Calculated properties

formula; symmetry; method; E_f [eV per atom]
Bi₂InTl₂Cs₃; Cmcm; PBE; -0.28